## (010)-oriented In2GaAlN4 surface in Cm, #8, 8.4 Å thick film
HSE06@PBE results
calculated band gap Eg: 1.82 eV